Simulation summary

crystal; symmetry; theory; calculated VBM–CBM gap [eV]
RbNaNpCl5; C2/c; hybrid DFT (HSE06); 3.69
TlCaCrCl6; P-31c; hybrid DFT (HSE06); 3.10
C9H20O4S2; #2; hybrid DFT (HSE06); 7.25
Ba3PtAl10O20; C2/m; hybrid DFT (HSE06); 4.63